Computed values

Q: What does r2SCAN ΔSCF on r2SCAN+rVV10 geometries give for an N atom (in C12H29N3Ta; bonded to C and Ta, and to Si of the surface) of reacted Ta(NtBu)(NEt2)3 (split into C12H29N3Ta (on Si) and C4H10N (on Si)) on bare Si(100) p(2×2) surface with tilted dimers (surface coverage 0.42 nm⁻²) (remark: not checked against measurements; other products may be lower)?
A: The core-level N 1s binding-energy shift (relative to N bonded to C and Ta in gaseous Ta(NtBu)(NEt2)3) is 1.46 eV, the initial-state part of the N 1s shift (relative to N bonded to C and Ta in gaseous Ta(NtBu)(NEt2)3) is 2.98 eV and the final-state (screening) part of the N 1s shift (relative to N bonded to C and Ta in gaseous Ta(NtBu)(NEt2)3) is -1.52 eV.

Q: What does HSE06 ΔSCF on r2SCAN+rVV10 geometries give for an N atom (in C8H23N4Ta; bonded to 2 C and Ta) of the adsorbed product of the step O-Ta(NMe2)4* + H → O-Ta(NMe2)3(NMeCH2)* + H2 (earlier: Ta(NMe2)5 binds at O-H and loses NMe2 as HNMe2) on (101)-oriented α-cristobalite SiO₂ with a single-silanol surface concentration of 4.9 × 10¹⁴ cm⁻² (surface coverage 0.61 nm⁻²) (remark: not checked against measurements; the product may have lower forms)?
A: The ΔBE(N 1s) referenced to N with 2 C neighbors and one Ta neighbor in gaseous Ta(NMe2)5, 5-atom average is 1.00 eV.